First-principles data

Q: What does LAK on r2SCAN geometries give for an O atom (bonded to 2 In, 1 Ga and 1 Zn; 2.71 Å from the defect) at an O vacancy holding one H (charge -1; as H on metal; the missing O was bonded to 2 In, 1 Ga and 1 Zn; nearest metals Ga at 1.7 Å, Zn at 2.6 Å, In at 2.6 Å, In at 3.0 Å and Zn at 3.4 Å) in low-density amorphous structure of InGaZnO₄ at 4.75 grams per cubic centimetre (remark: such values missed their lab check; a learned potential made the glass; it may ionize in a larger cell; metals trap two of the electrons, and in HSE06 such forms are almost never as stable as charge +1; includes a lasting rearrangement of the glass; the sign means little, as η is near 1)?
A: The electric quadrupole coupling constant C_Q of the O-17 nucleus is -2.46 MHz.